{"formula": "α-cristobalite SiO2(101) surface with 4.9 single silanol groups per nm²", "case": "band of the bend of OH bonded to Si (mixed with the Si-O stretch of OH bonded to Si; motion of the slab's own bonds; the 2nd highest in wavenumber of 3 such; one mode per cell) at the reacting site before the step Hf-O-H* + ZrCl4 → Hf-O-ZrCl3* + HCl (earlier: HfCl4 binds at O-H and loses Cl as HCl, then H2O replaces the grafted group's Cl with OH, releasing HCl (three times)), in-plane cell area of 1.6 nm²", "xc": "PBEsol", "remark": "not checked against measurements", "IR band intensity per simulation cell (electric field along the surface normal) [km/mol]": 5.5}
{"formula": "amorphous InGaZnO4 surface model (OH coverage = 6.9 nm⁻²)", "case": "band of the bend of OH bonded to Ga (the lower in wavenumber of 2 such; one mode per cell) at the reacting site after the step O-GaMe2* + H2O → O-GaMe(OH)* + CH4 (earlier: GaMe3 binds at O-H and loses Me as CH4), in-plane cell area of 1.2 nm²", "xc": "PBEsol", "remark": "not checked against measurements; one small patch, and a learned potential made the glass; the product may have lower forms", "IR band intensity per simulation cell (electric field along the surface normal) [km/mol]": 8.9}
{"formula": "H-passivated Si(100)-2×1 surface made up of H–Si–Si–H dimers", "case": "band of the umbrella of CH3 bonded to C (mixed with the wag of CH2 bonded to C and N; 7 modes per cell) at the reacting site after the step Si-H* + Hf(NEt2)4 → Si-Hf(NEt2)3* + HNEt2, in-plane cell area of 1.2 nm²", "xc": "PBEsol", "remark": "not checked against measurements; the product may have lower forms", "IR band intensity per simulation cell (electric field along the surface normal) [km/mol]": 11}
{"formula": "β-Si3N4(0001) covered with NH2 (6.0 nm⁻²) and NH (6.0 nm⁻²)", "case": "band of the rock of NH2 bonded to Si (4 modes per cell) at the reacting site before the step Ru(chd)(CO)3 → Ru(chd)(CO)2* + CO (chd = 1,3-cyclohexadiene), in-plane cell area of 1.5 nm²", "xc": "r2SCAN+rVV10", "remark": "not checked against measurements; less sure, as it couples to atoms that were held", "IR band intensity per simulation cell (electric field along the surface normal) [km/mol]": 7.4}
{"formula": "hydroxyl-terminated monoclinic HfO2(-111) with 2.3 terminal and 2.3 bridged OH per nm²", "case": "band of the O-H stretch of hydrogen-bonded OH bonded to two Hf (one mode per cell) at the reacting site before the step O-H* + AlEt3 → O-AlEt2* + C2H6, in-plane cell area of 1.3 nm²", "xc": "rev-vdW-DF2", "remark": "not checked against measurements", "IR band intensity per simulation cell (electric field along the surface normal) [km/mol]": 37}